First-principles data

Crystal & System & Theory & Remark & Result \\
\hline
the aqueous cleavage of the Hf-O bond of Hf(OH)3-OY(OH)2(H2O) (a cluster model of doped or mixed HfO2) by HF & 3 further explicit waters, etchant at 1 mol/L, a path on which the metal first binds the new group & ωB97M-V/SMD//B3LYP-D4 & this method missed its lab check; the metal has fewer neighbors than in many solids, so may react far more easily than its film; the metal may hold too few waters; ωB97M-V's barriers on metals are below measured ones; forms with a further bridge, which can be much lower, were left out & Gibbs energy barrier at 25 °C (largest rise from the reactants or any minimum reached first) 62.5 kJ/mol; log10 of the Eyring rate per bond in s⁻¹ (25 °C, 1 mol/L of etchant) 1.8 \\
Si–O bond cleavage in Si(OH)$_3$-OSiH$_3$ (a cluster model of SiO$_2$) by HCl in aqueous solution & 3 additional explicit water molecules, 1 M preassociated etchant, direct pathway without an adduct, not the lowest pathway found & ωB97M-V/SMD//B3LYP-D4 & this method missed its lab check & Gibbs energy barrier at 25 °C (largest rise from the reactants or any minimum reached first) 89.4 kJ/mol \\
the aqueous oxidation of the Ge-Si bond of Ge(OH)2F-SiH3 (a cluster model of SiGe) by H2O2 & 3 further explicit waters, etchant at 1 mol/L, multistep oxidation & ωB97M-V/SMD//B3LYP-D4 & this method missed its lab check; ωB97M-V's barriers for Ge and SiGe are far above those from measured etch rates & Gibbs energy barrier at 25 °C (largest rise from the reactants or any minimum reached first) 95.5 kJ/mol; log10 of the Eyring rate per bond in s⁻¹ (25 °C, 1 mol/L of etchant) -3.9; log10 of the second-order Eyring rate constant per bond in L mol⁻¹ s⁻¹ (25 °C, dilute limit) 3.2 \\
the aqueous cleavage of the V-O bond of VO(OH)2-OVO(OH)2 (a cluster model of V2O5) by HCl & 3 further explicit waters, etchant at 1 mol/L, its parts already together, a path on which the metal first binds the new group & ωB97M-V/SMD//B3LYP-D4 & this method missed its lab check; the metal has fewer neighbors than in many solids, so may react far more easily than its film; the metal may hold too few waters; ωB97M-V's barriers on metals are below measured ones; forms with a further bridge, which can be much lower, were left out & Gibbs energy barrier at 25 °C (largest rise from the reactants or any minimum reached first) 54.6 kJ/mol; log10 of the Eyring rate per bond in s⁻¹ (25 °C, 1 mol/L of preassociated etchant) 3.2 \\